Calculated properties

Crystal & Symmetry & Theory & Remark & Result \\
\hline
CaCe2Se4 & I-42d & r²SCAN+rVV10 shifted to the HSE06 gap & - & computed onset–gap separation (E$_{onset}$ − E$_{gap}$) 0.02 eV; threshold energy for direct absorption of 10 per micrometer 3.82 eV; direct contribution to the absorption coefficient at 589 nm 0.00 per μm; ideal solar cell efficiency for a 0.5 μm thick absorber with direct absorption only 7.7 % \\
monoclinic B3 Ir2 & C2/m & r2SCAN & - & C46 -27.4 GPa \\
monoclinic CHN$_5$O$_2$ & P2$_1$ & r²SCAN+SOC & - & spin splitting of the valence band 2 meV; spin-orbit-induced spin splitting in the conduction band 0.00 meV \\
tetragonal Mo2 V1 W1 & P4/mmm & r2SCAN & metallic, and in good metals electrons carry most of the heat & Pugh's ratio B/G 2.33; longitudinal acoustic velocity 5.97 km s⁻¹; transverse acoustic velocity 3.12 km s⁻¹; average sound speed v$_{avg}$ 3.49 km s⁻¹; θ$_D$ 421 K; theoretical minimum κ$_L$ 1.1 W/m-K \\
hexagonal Al1 La1 Rh1 & P$\bar{6}$2m & r2SCAN & - & mean atomic volume 21.0 Å^3/atom \\
monoclinic Ac2 Na3 Np1 Te6 & C2/m & HSE06 & - & computed smallest direct band-gap energy E$_g$,dir 2.16 eV \\
La8IrAl2 & C2/m & r2SCAN & - & DOS(E$_F$) 0.90 per eV per atom \\
rhombohedral Ag2 Cl6 Mg1 Mn1 & R3 & r²SCAN+U & - & energy separation to the next valence band of the same spin 0.00 eV \\
monoclinic Ag1 Sb2 Se4 & C2/m & r²SCAN+rVV10 & - & V$_{zz}$(Ag) 4.18 ×10²¹ V/m²; EFG asymmetry parameter η at the Ag site 0.30; V$_{zz}$(Sb) 3.55 ×10²¹ V/m²; EFG asymmetry parameter η at the Sb site 0.15; unsigned quadrupole coupling constant (QCC) of Sb 46.6 MHz; highest Sb NQR frequency 13.9 MHz \\
Cs2U(PO4)2 & P-3m1 & r²SCAN+U & - & absolute value of the spin moment μ$_S$ at the U site (SOC included) 1.59 Bohr magnetons; spin contribution to the total magnetic moment with SOC 1.89 μB per formula unit \\
monoclinic Ca1 Cu1 O7 V2 & P2/c & r2SCAN & - & effective mass of electrons 16.00 m0 \\
rhombohedral Ba3 Ce1 In1 S6 & R$\bar{3}$c & HSE06 & - & computed energy gap 3.15 eV \\
Tutton salt Tl$_2$Ni(SeO$_4$)$_2$·6H$_2$O & - & r²SCAN+U & - & shear modulus G 9.1 GPa; Young's modulus E 24.7 GPa; Poisson ratio (ν) 0.35; mass density 4.07 g/cm^3; bulk modulus (K) 27.3 GPa; universal anisotropy index (5G_V/G$_R$ + K$_V$/K$_R$ − 6) 1.1 \\
Ni2MnSe3 & P21/m & r²SCAN+rVV10 & - & mean atoms-in-molecules (AIM) charge on Ni 0.30 e; mean atoms-in-molecules (AIM) charge on Mn 1.04 e; mean atoms-in-molecules (AIM) charge on Se -0.55 e \\
monoclinic Br1 F1 H1 Rb1 & Cm & r²SCAN+rVV10 & - & closest H–F contact distance 0.98 angstrom; closest H–Br contact distance 2.00 angstrom; closest Rb–F contact distance 2.77 angstrom \\
tetragonal Al2 Cu1 Ir1 Ni2 Ti2 & P$\bar{4}$m2 & r2SCAN & - & mean atomic volume 13.2 Å^3/atom \\